| formula | system | method | remark | mean cation–O bond length for 2-coordinate O at the surface [angstrom] | mean net Bader charge of surface O coordinated to 2 metal atoms [e] | mean cation–O bond length for 3-coordinate O at the surface [angstrom] | mean net Bader charge of surface O coordinated to 3 metal atoms [e] | mean cation–O bond length for 4-coordinate O at the surface [angstrom] | mean net Bader charge of surface O coordinated to 4 metal atoms [e] |
|---|---|---|---|---|---|---|---|---|---|
| unsupported 2-cation-layer ZrO2 (001) slab cleaved from the monoclinic P21/c phase | 2 H2O adsorbed on each surface per 27 Å² cell | r2SCAN+rVV10 | not checked against measurements | 2.04 | -1.28 | 2.12 | -1.31 | 2.20 | -1.35 |